First-principles data

the gas-phase oxidative addition Rh(C2H4)Cp + HBr → RhH(C2H4)CpBr
functional: ωB97X-D3(BJ)
interatomic distance of the former Br–H bond in the product: 2.66 Å
Mayer bond order between the formerly bonded Br and H atoms in the product: 0.02
product Rh-Br bond length (bond formed by the reaction): 2.45 Å
Rh–Br Mayer bond order in the product (new bond): 0.82
product Rh-H bond length (bond formed by the reaction): 1.53 Å
Rh–H Mayer bond order in the product (new bond): 0.81